Computed values

Crystal & System & Functional & Remark & Minimum removal energy over the sites sampled, any ligands coming from the surface [eV] \\
\hline
mixed H/Cl-terminated Si(100)-(2×1), made from the one-H-per-dimer-atom surface by replacing 5.1 H per nm² with Cl & removal of one surface atom as SiCl(g), simulation cell with a 1.18 nm² cross-section parallel to the surface & r²SCAN+rVV10 & not checked against measurements; an upper bound & 6.18 \\
I-covered Al(111) at a coverage of 3.6 I atoms/nm², starting from the clean surface & removal of one surface atom as AlI3(g), simulation cell with a 0.83 nm² cross-section parallel to the surface & RPBE//r²SCAN+rVV10 & not checked against measurements; an upper bound & 0.84 \\
4H-SiC(0001), with one H on each top Si atom, after adsorbing 1.0 O per nm² & removal of one surface atom as Si(g), 0.98 nm² cell & HSE06//r²SCAN+rVV10 & not checked against measurements; an upper bound; on the hexagonally stacked one of this polytype's two terraces & 11.58 \\
structurally rearranged OH-functionalized amorphous Ta$_2$O$_5$ that has adsorbed 6.3 HF molecules per square nanometer & removal of one surface atom as H2O(g), simulation cell with a 1.27 nm² cross-section parallel to the surface & rev-vdW-DF2//r²SCAN+rVV10 & not checked against measurements; a rebuilt layer, which a real surface needn't reach; an upper bound; one patch of a glass that a learned potential made & 0.87 \\
hydroxylated monoclinic HfO2(001), with 7.6 bridging OH per nm², after adsorbing 5.7 HCl per nm² & removal of one surface atom as HfCl4(g), 1.05 nm² cell & rev-vdW-DF2//r²SCAN+rVV10 & not checked against measurements; a rebuilt layer, which a real surface needn't reach; an upper bound & 3.06 \\
Br-covered Au(100) at a coverage of 5.9 Br atoms/nm², starting from the clean surface & removal of one surface atom as AuBr3(g), simulation cell with a 1.34 nm² cross-section parallel to the surface & RPBE//r²SCAN+rVV10 & not checked against measurements; an upper bound & 1.93 \\
initially clean amorphous InGaZnO$_4$ after adsorption of 7.7 HBr/nm² & removal of one surface atom as H2O(g), simulation cell with a 1.16 nm² cross-section parallel to the surface & rev-vdW-DF2//r²SCAN+rVV10 & not checked against measurements; a rebuilt layer, which a real surface needn't reach; an upper bound; one patch of a glass that a learned potential made & 1.45 \\
initially bare α-Al2O3(0001), after adsorbing 2.9 HF per nm² & removal of one surface atom as H2O(g), 1.37 nm² cell & rev-vdW-DF2//r²SCAN+rVV10 & not checked against measurements; an upper bound & 2.38 \\
HBr/In$_2$O$_3$(111) (bixbyite phase, coverage 1.7 nm⁻², clean starting surface) & removal of one surface atom as H2O(g), simulation cell with a 1.78 nm² cross-section parallel to the surface & RPBE//r²SCAN+rVV10 & not checked against measurements; an upper bound & 1.76 \\
initially bare Cu(111), after adsorbing 18.2 Br per nm² & removal of one surface atom as CuBr2(g), 0.66 nm² cell & rev-vdW-DF2//r²SCAN+rVV10 & not checked against measurements; a rebuilt layer, which a real surface needn't reach; an upper bound & 1.08 \\
Br-covered Ru(0001) at a coverage of 4.0 Br atoms/nm², starting from the clean surface & removal of one surface atom as RuBr3(g), simulation cell with a 0.76 nm² cross-section parallel to the surface & r²SCAN+rVV10 & not checked against measurements; an upper bound & 10.19 \\
AlN(10-10), with one F on each top Al and one H on each top N, after adsorbing 6.5 HF per nm² & removal of one surface atom as AlF3(g), simulation cell with a 0.93 nm² cross-section parallel to the surface & RPBE//r²SCAN+rVV10 & not checked against measurements; a rebuilt layer, which a real surface needn't reach; an upper bound & 1.99 \\